| formula | method | remark | edge-diffusion jump rate per path along the base of the step at 25 °C [s⁻¹] | edge-diffusion jump rate per path along the base of the step at 100 °C [s⁻¹] | edge-diffusion jump rate per path along the base of the step at 250 °C [s⁻¹] | edge-diffusion jump rate per path along the base of the step at 400 °C [s⁻¹] |
|---|---|---|---|---|---|---|
| single Pt atom adsorbed at a close-packed step of Nb(110) | transition-state theory on r2SCAN+rVV10 with PBEsol's prefactor | this method missed its lab check on barriers; the slab's magnetism may be an artefact | 1100 | 74000 | 9.5e+06 | 1.4e+08 |
| a single Ti adatom at a B step (with a triangular microfacet) of Cu(111) | transition-state theory on PBEsol with r2SCAN+rVV10's prefactor | the same calculation in r2SCAN+rVV10 missed its lab check on barriers | 5.7e+08 | 3.2e+09 | 2.2e+10 | 6.6e+10 |
| a single Ti adatom at an A step (with a square microfacet) of Hf(0001) | transition-state theory on r2SCAN+rVV10 with PBEsol's prefactor | this method missed its lab check on barriers; the slab's magnetism may be an artefact | 370000 | 1e+07 | 4.3e+08 | 3.4e+09 |
| a single In adatom at an A step (with a square microfacet) of Ru(0001) | transition-state theory on PBEsol | the same calculation in r2SCAN+rVV10 missed its lab check on barriers | 410000 | 9.4e+06 | 3.4e+08 | 2.5e+09 |
| isolated Bi atom adsorbed at the B-type ledge of Rh(111) (triangular microfacet geometry) | transition-state theory on r2SCAN+rVV10 with PBEsol's prefactor | this method missed its lab check on barriers; the slab's magnetism may be an artefact | 390 | 32000 | 4.7e+06 | 7.6e+07 |
| single Al atom adsorbed at a close-packed step of Au(100) | transition-state theory on RPBE with r2SCAN+rVV10's prefactor | the same calculation in r2SCAN+rVV10 missed its lab check on barriers; a lower route may have been missed; a lower site may have been missed | 520 | 56000 | 1.2e+07 | 2.3e+08 |